Calculated properties

Q: What does transition-state theory on r2SCAN+rVV10 give for the reaction O-H* + Hf(MeCp)2Me(OMe) → O-Hf(MeCp)2(OMe)* + CH4 (Hf(MeCp)2Me(OMe) = methoxo(methyl)bis(methylcyclopentadienyl)hafnium) at a full inhibitor layer of ethanol (bound by EtOH + OH* → C2H5O* + H2O; 5.9 per nm²), less one molecule per cell, on amorphous HfO₂ surface with an OH density of 6.7 nm⁻² (A = 1.19 nm², P = 10 Pa) (remark: not checked against measurements; a spectator ligand has slipped on or left its metal; one patch of a glass that a learned potential made; with estimated vibrations)?
A: The log10 of the net rate per site in s⁻¹, ignoring competing reactions (150 °C) is -23.7, the log10 of the net rate per site in s⁻¹, ignoring competing reactions (250 °C) is -20.1 and the log10 of the net rate per site in s⁻¹, ignoring competing reactions (350 °C) is -17.6.